Simulation summary

| formula | space group | theory | remark | result | expt. |
|---|---|---|---|---|---|
| Be16OSe8S7 | I-42m | r2SCANh | - | calculated energy gap 3.43 eV | - |
| Ba6Tb2Al4O15 | P2/c | DFT (r2SCAN) | - | K_0 104 GPa | - |
| spinel Cr4InAgS8 | - | DFT (r2SCAN) | - | total magnetic moment per atom 0.86 Bohr magnetons per atom | - |
| (10-11)-oriented Al4MgLa surface | P6/mmm | DFT (r2SCAN) | - | workfunction 3.57 eV | - |
| Ga2PdLu | Cmcm | DFT (r2SCAN) | - | total magnetic moment per atom 0.00 Bohr magnetons per atom | - |
| Sn4Cu4Y3 | Immm | r2SCAN+rVV10 | - | average volume per atom 20.3 Å3/atom | - |
| B20 NiSi | P213 | DFT (r2SCAN) | - | calculated energy gap 0.00 eV | NiSi (Pnma): band gap 0 eV (metallic, no gap) |
| Ba3Sn2 | R-3 | r2SCAN+rVV10 | - | average volume per atom 44.2 Å3/atom | - |
| In2BaF8 | C2/m | DFT (r2SCAN) | - | ρ_calc 6.07 g/cm3; energy above the lowest-energy combination of other phases -5 meV atom⁻¹; E_coh 4.48 eV atom⁻¹ | - |
| (131)-oriented FeTaB3 surface | Cmcm | DFT (r2SCAN) | on (131), with the saddle 0.13 eV below the gas | dissociative adsorption barrier of gas-phase H2O (r2SCAN) 0.00 eV | - |
| Pd20Na3P6 | Fm-3m | DFT (r2SCAN) | - | K_0 147 GPa | - |
| In3Se2 | R-3m | r2SCAN+rVV10 | - | ρ_calc 6.33 g/cm3; energy above the lowest-energy combination of other phases 40 meV atom⁻¹; E_coh 3.15 eV atom⁻¹; DOS at the Fermi level 0.24 per eV per atom | - |
| NbSe4 | P4/mcc | r2SCAN+rVV10 | - | {001} Wulff area fraction 0.0 % | - |
| Ni4HfAs2 | P4_2/mnm | DFT (r2SCAN) | the magnetic order is undecided | total magnetic moment per atom 0.05 Bohr magnetons per atom | - |
| ZrOSe | P2_13 | DFT (r2SCAN) | - | average volume per atom 16.6 Å3/atom | - |
| AlSc35Sb18P18 | P3m1 | DFT (r2SCAN) | - | calculated energy gap 0.00 eV | - |